According to BLYP, VCoGe [Pnma] (remark: doubtful: it includes the strain energy of another functional's geometry) has a ΔEf of -0.1 eV per atom. According to r2SCAN, CuTiGe [I4/mmm] has a lattice parameter a of 3.634 Å and a c-axis length of 13.13 Å. According to PBEsol, Bi substituting for Si (site 1 of 4) in WMoSi4C6 [P3m1] (1 in 16) has a mean density of states in a window of roughly ±0.4 eV centred on EF of 0.338 states/eV per atom. At the PBEsol level, Pb substituting for Sn in Pd2CuSn [P4/mmm] (1 in 8) shows a substitutional energy of 1.0 eV. At the PBEsol level, SrLaAgTe3 [P2_1/m] shows a V/N of 32 Å^3/atom. According to mBEEF, substitutional arsenic on the selenium site (As_Se) (site 2 of 3) in La3CuSiSe7 [P6_3] (1 out of 14) (remark: doubtful: it includes the strain energy of another functional's geometry) has a substitutional energy of 2.4 eV. At the LDA level, substitutional nitrogen on the oxygen site (N_O) (site 2 of 2) in CaSn2O3 [Pnma] (8.33% N doping) shows a theoretical largest energy gap near the Fermi level of 1.012 eV and a theoretical energy gap between occupied and unoccupied states of 0.146 eV. At the HSE06 level, LiTaO2(11-20) [P6_3/mmc] (slab thickness = 7.2 Å) shows an electron affinity χ of 2.6 eV. According to HSE06, the (010) surface of Ir5Pt [Cmmm] (11.6 Å film) has a theoretical band-gap energy of 0.0 eV. According to AM05, the (11-20) surface of CaAlSiH [P3m1] (6.2 Å film) has a theoretical band-gap energy of 0.0 eV. At the r2SCAN+rVV10+SOC level, HfZrAg(100) [P4/nmm] (slab thickness = 7.7 Å) shows a theoretical band-gap energy of 0.0 eV. At the SOGGA level, Hf substituting for Zr (next to 3 Si and 4 Zn) in Zr2ZnSi [C2] (1 in 14) (remark: doubtful: it includes the strain energy of another functional's geometry) shows a substitutional energy of 0.1 eV. According to BEEF-vdW, ordered Mg0.2Cd0.8S0.4Te0.6(11-20) [R3m] (slab thickness = 4.4 Å) has an ionisation energy of 5.9 eV. According to r2SCAN, HfNi4P2(001) [P4_2/mnm] (slab thickness = 8.8 Å) has an avg. NN distance rNN of 2.276 Å, a film thickness t from the outermost nuclear positions of 7.253 Å and a shortest interatomic contact of 2.185 Å. According to r2SCAN+SOC, substitutional lead on the hafnium site (Pb_Hf) (6-fold site) in Hf3Si2 [P4/mbm] (1 out of 18) has a mean density of states in a window of roughly ±0.4 eV centred on EF of 0.548 states/eV per atom. At the SCAN level, neutral antisite antimony on the indium sublattice (Sb_In) (next to 4 Sb) in ordered In0.6Ga0.4P0.4Sb0.6 [Cm] (cell size N_atoms = 30) shows a theoretical energy gap between occupied and unoccupied states of 0.000 eV. At the PBEsol level, Co3Zn(11-20) [P-6m2] (slab thickness = 3.8 Å) shows a WF of 4.3 eV. According to r2SCAN, substitutional tin on the bismuth site (Sn_Bi) in Bi2MoO6 [P4_2/mnm] (25% Sn doping) has a lattice parameter a of 4.959 Å, a c-axis length of 10.22 Å, an average distance from the dopant site to its 6 nearest neighbors of 2.095 Å and a ΔV/V (per-atom volumes) of -3.590 %. According to HISS, Ag2HgSiSeTe3(010) [Cm] (slab thickness = 4.4 Å) has a theoretical minimum direct band gap of 2.679 eV. At the HSE06+D3 level, a sheet of Hf3S3Se2Te [R3] (2 layers) (remark: doubtful) shows an ionisation energy of 5.9 eV. According to PBEsol, SnSi3O8 [P-4m2] (remark: doubtful: the cell and its end members may not have kept one structure) has an alloy formation enthalpy from the Fd-3m parent compounds SiO2 and SnO2 of 31.12 meV atom⁻¹. At the HSE06 level, the (100) surface of CaMnIrGe2 [I-4m2] (4.0 Å film) shows a mean density of states in a window of roughly ±0.2 eV centred on EF of 0.457 states/eV per atom, a near-EF spin polarization of 15.67 % and a maximum local spin moment of 4.283 Bohr magnetons. According to r2SCAN+rVV10, substitutional phosphorus on the sulfur site (P_S) (site 2 of 3) in In6TeS3Se2 [P3m1] (1 out of 9) has a substitutional energy of 1.9 eV. According to PBEsol+D3(BJ), Ca2NF [Fd-3m] (remark: doubtful) has a reciprocal of the direction-averaged inverse hole effective mass of 2.830 mₑ.